Calculated properties

We ran r²SCAN on an O atom (bonded to 2 In and 2 Zn; 3.26 Å from the defect) at an O vacancy (charge 0; the missing O was bonded to 3 In and 1 Zn; nearest metals Zn at 1.9 Å, In at 1.9 Å, In at 2.1 Å, In at 2.3 Å and Ga at 3.3 Å) in a-In–Ga–Zn–O with cation ratio In:Ga:Zn = 2:1:3 (remark: such values missed their lab check; a learned potential made the glass) and found that its ¹⁷O NMR quadrupolar coupling parameter C_Q is -3.69 MHz and its asymmetry parameter of the nuclear quadrupole interaction is 0.81.
When polar orthorhombic (Pca21) HfO2 with Al on 12.5% of the cation sites and compensating vacancies on 3.12% of the O sites ((111) film at 0% biaxial strain, one quasi-random Hf28Al4O62 cell, uniform polarization reversal with oxygen crossing the cation planes, through Pbcm) is calculated with r2SCAN+rVV10 (remark: a more distorted form of the stress-free polar phase is lower), the mean displacement of the anion sublattice relative to the cation sublattice is 0.872 Å and the average effective charge carried by an anion during switching is -2.03 e.
We ran HISS + one-dimensional multiphonon theory with HSE06 coupling on a substitutional C impurity at the As site paired with the Ga vacancy in GaAs (gallium arsenide) (net spin 2 μB at charge -2 and 1 μB at charge -3) (remark: the pair isn't bound at some charges; other routes probably dominate; such values missed their lab check badly, and real capture can be far faster) and found that its σ_n(T = 300 K) for direct multiphonon capture of an electron at a defect of charge -2 is 5.7e-20 cm².
When gaseous GaMe2 (name: dimethylgallium) is calculated with binary-encounter-Bethe (BEB) theory on G0W0 levels//ωB97X-D3(BJ) (remark: not checked against measurements), the total ionization cross section at an incident electron energy of 8 eV is 0.149 Å², the total ionization cross section at an incident electron energy of 10 eV is 0.510 Å², the total ionization cross section at an incident electron energy of 12 eV is 1.04 Å², the total ionization cross section at an incident electron energy of 15 eV is 2.11 Å², the total ionization cross section at an incident electron energy of 20 eV is 4.47 Å² and the total ionization cross section at an incident electron energy of 30 eV is 7.55 Å².
When a Zn atom (bonded to 4 O; 2.54 Å from the defect) at interstitial H (charge -1; as a hydroxyl; nearest metals Zn at 2.5 Å, Ga at 2.5 Å, Zn at 2.5 Å, Ga at 2.6 Å and Ga at 3.0 Å) in amorphous Ga-Zn oxide (Ga:Zn = 1:1) is calculated with r²SCAN (remark: not checked against measurements; a learned potential made the glass; metals trap two of the electrons; includes a lasting rearrangement of the glass; without the cell's charged background, about 0.2 eV higher per unit of positive charge; with the core hole its sign may differ), the initial-state Zn 1s binding energy relative to the average for zinc in the defect-free film is 0.36 eV and the defect-induced initial-state shift in the Zn 1s binding energy of the same atom is 0.56 eV.
When interstitial oxygen near the interface between amorphous HfO2 and the underlying amorphous InGaZn4O7 (0.1 Å into the amorphous HfO2 from interface 2, bonded to 1 O at charge +2, bonded to 2 Hf + 1 In at charge -2) is calculated with TASK (remark: one site in one model; the same calculation in HSE06 missed its lab check), the Hubbard U of the defect level, U_eff, with q = +1 as the middle charge state is 0.69 eV.
When an In atom (bonded to 6 O; to 5 O without the defect; 3.37 Å from the defect) at an O vacancy holding one H (charge +1; as H on metal; the missing O was bonded to 4 In; nearest metals In at 2.0 Å, In at 2.5 Å, In at 2.6 Å, In at 3.4 Å and In at 4.2 Å) in a-In–Ga–Zn–O with cation ratio In:Ga:Zn = 10:1:1 is calculated with LAK on r2SCAN geometries (remark: such values missed their lab check, which had only other elements; a learned potential made the glass), the ¹¹⁵In quadrupole coupling C_Q (eQV_zz/h) is -231 MHz.
When an O atom (bonded to 3 Ga; 3.63 Å from the defect) at an O vacancy holding one H (charge +1; as H on metal; the missing O was bonded to 3 Ga; nearest metals Ga at 1.9 Å, Ga at 2.1 Å, Ga at 2.1 Å, Ga at 3.0 Å and Ga at 3.2 Å) in Ga2O3 (amorphous) is calculated with HSE06 on r2SCAN geometries (remark: such values missed their lab check; a learned potential made the glass), the ¹⁷O NMR quadrupolar coupling parameter C_Q is 5.38 MHz.
We ran PBEsol ΔSCF on r2SCAN+rVV10 geometries on an O atom (in C12H10Co2O6; bonded to C, and to Zr of the surface; O-C 1.24 Å, O-surface Zr 2.22 Å) of reacted dicobalt hexacarbonyl tert-butylacetylene (rearranged) on bare monoclinic-phase ZrO2 (-111) substrate (coverage 0.75 per nm²) (remark: its lab check passed, but had no case like this; other products may be lower) and found that its E_B(O 1s) (adsorbate-free surface E_vac = 0, calibrated to one experimental line) is 537.00 eV and its O 1s relative binding energy (substrate line set to zero) is 1.66 eV.
We ran r2SCAN molecular dynamics on the recoil ejection of Zn from the surface of Cl-for-OH exchanged (3.4 nm⁻²) reconstructed amorphous InGaZnO4 with OH (kick along the outward normal to the Zn atom, which has 3 Zn-O and 1 Zn-Cl bonds to the surface and lies 1.79 Å below the highest atom, 1.16 nm² cell at 0 K) (remark: not checked against measurements; a learned potential made the glass) and found that its outward translational energy of desorbed ZnO (estimated, 14.59 eV recoil) is 1.04 eV and its outward translational energy of desorbed ZnO (estimated, 17.26 eV recoil) is 4.74 eV.
We ran HSE06 on tetragonal (P42/nmc) ZrO2 co-doped with 6.25 at.% Mg and 12.5 at.% Nb (cation basis) (stress-free, one quasi-random Zr26Nb4Mg2O64 cell) (remark: not checked against measurements; the tetragonal cell is distorted, and is tetragonal only on average) and found that its calculated band gap E_g (counting any defect levels) is 4.85 eV.
When the reaction SiCl4* → SiCl3* + Cl* on Si-terminated C54-TiSi2(111) precovered with 3.3 (Cp) per nm² (1.82 nm² cell) is calculated with RPBE//rev-vdW-DF2, the transition-state energy referenced to the vapour-phase reactant is 2.28 eV.